Q: What does transition-state theory on optB88-vdW//r2SCAN+rVV10 give for the reaction Ru(acac)3 → C15H20O6Ru* + H* (by C-H scission; Ru(acac)3 = tris(acetylacetonato)ruthenium) at a full inhibitor layer of (dimethylamino)trimethylsilane (bound by SiMe3(NMe2) → SiC5H14N* + ½ H2; 1.9 per nm²) on clean Ru(0001) (1.57 nm² cell, gas at 10 Pa) (remark: not checked against measurements; an unconfirmed saddle; the inhibitors move aside, over an unknown barrier; with estimated vibrations)?
A: The activation energy of the reaction from the adsorbed state, from the local Arrhenius slope at 250 °C is 0.77 eV, the lg(k/s⁻¹) for the reaction starting from the adsorbed state, 250 °C is 1.6, the log10 of the backward rate constant (s⁻¹) at 250 °C is 6.0 and the log10 of the reactive uptake coefficient at 250 °C is -7.4.

Q: What does r2SCAN+rVV10 give for the reaction MoOF4 → MoOF3* + F* at a full inhibitor layer of butanethiol (bound by BuSH → C4H9S* + ½ H2; 6.1 per nm²) on clean W(110) (1.48 nm² cell)?
A: The partial charge of the reacting W atom at the transition state from Bader analysis is 0.63 e, the partial charge of the reacting Mo atom at the transition state from Bader analysis is 1.75 e and the partial charge of the reacting F atom at the transition state from Bader analysis is -0.73 e.

Task: estimate the r2SCAN+rVV10 result for the reaction O-H* + Mn(iPr-amd)2 → O-Mn(iPr-amd)* + HiPr-amd (Mn(iPr-amd)2 = bis(N,N'-diisopropylacetamidinato)manganese) at a full inhibitor layer of (dimethylamino)trimethylsilane (bound by SiMe3(NMe2) + H* → SiC3H9* + C2H7N; 0.7 per nm²) on methylated amorphous SiO₂ with 2.8 × 10¹⁴ Si-CH₃/cm² and 1.4 × 10¹⁴ OH/cm² (SiOCH model) (1.45 nm² cell) (remark: not checked against measurements; from a constrained structure, not a true saddle; one patch of a glass that a learned potential made; the slab may have a lower form).
Answer: TS energy relative to separated reactants -0.70 eV and transition-state energy relative to the adsorbed state 0.28 eV

Q: What does r2SCAN+rVV10 give for H2 adsorbed on a full inhibitor layer of trichloro(propyl)silane (bound by Si(nPr)Cl3 → SiC3H7Cl2* + Cl*; 1.7 per nm²) on TiN (100), bare (1.78 nm² cell)?
A: The Δμ per cell on adsorption (positive for positive end outward) is 0.02 e Å, the ΔΦ_ads is -0.03 eV, the zero-point energy (ZPE) contribution to the adsorption energy is 0.12 eV and the entropy of adsorption in the harmonic approximation at 250 °C and 1 bar is -108 J/(mol K).

Task: estimate the transition-state theory on r2SCAN+rVV10 result for the reaction O-H* + Si2H6 → O-SiH3* + SiH4 on amorphous HfO2 with 6.7 OH per nm² (1.19 nm² cell, gas at 10 Pa) (remark: this method missed its lab check on sticking probabilities; one patch of a glass that a learned potential made; with estimated vibrations).
Answer: log10 of the net rate per site in s⁻¹ at 150 °C, ignoring competing reactions -4.7, log10 of the net rate per site in s⁻¹ at 250 °C, ignoring competing reactions -3.9, log10 of the net rate per site in s⁻¹ at 350 °C, ignoring competing reactions -3.3 and log10 of the net rate per site in s⁻¹ at 450 °C, ignoring competing reactions -2.9

Task: estimate the transition-state theory on rev-vdW-DF2//r2SCAN+rVV10 result for the reaction Ru(EtCp)(dmpd) → C14H19Ru* + H* (by C-H scission; Ru(EtCp)(dmpd) = (2,4-dimethylpentadienyl)(ethylcyclopentadienyl)ruthenium) at a full inhibitor layer of 3-hexyne (bound by hexyne → C6H9* + ½ H2; 2.7 per nm²), less one molecule per cell, on clean Cu(111) (1.48 nm² cell, gas at 10 Pa) (remark: not checked against measurements; an unconfirmed saddle; the inhibitors move aside, over an unknown barrier; with estimated vibrations).
Answer: activation energy of the reaction from the adsorbed state, from the local Arrhenius slope at 250 °C 1.55 eV, lg(k/s⁻¹) for the reaction starting from the adsorbed state, 250 °C -0.9, log10 of the backward rate constant (s⁻¹) at 250 °C 7.0 and log10 of the reactive uptake coefficient at 250 °C -13.0

Q: What does optB88-vdW//r2SCAN+rVV10 give for the reaction Ru(PhEt)* + H2 → RuH(PhEt·H)* on amorphous Si3N4 with 4.3 NH2 and 4.3 NH per nm², carrying the product of Ru(PhEt)(Et-chd) → Ru(PhEt)* + Et-chd (1.16 nm² cell) (remark: not checked against measurements; a lower path may exist; a spin crossing wasn't calculated; includes a rearrangement of the surface; its edge-sharing tetrahedra may be unusually reactive; its electronic state is in doubt; one patch of a glass that a learned potential made; the precursor's own reaction is doubtful; the reference surface relaxed to a lower form; the slab has a lower form; the surface rearranged as it relaxed)?
A: The transition-state energy relative to the adsorbed state is 0.39 eV.

Task: estimate the transition-state theory on optB88-vdW//r2SCAN+rVV10 result for Si(NCO)4 adsorbed on a full inhibitor layer of aniline (bound by aniline → C6H6N* + ½ H2; 2.6 per nm²), less one molecule per cell, on clean Mo(110) (1.54 nm² cell) (remark: not checked against measurements; with estimated vibrations).
Answer: Arrhenius desorption activation energy of the intact molecule at 250 °C 2.91 eV, base-10 logarithm of the rate constant for desorption of the intact molecule in s⁻¹ at 150 °C -11.0, base-10 logarithm of the rate constant for desorption of the intact molecule in s⁻¹ at 250 °C -4.3 and base-10 logarithm of the rate constant for desorption of the intact molecule in s⁻¹ at 350 °C 0.1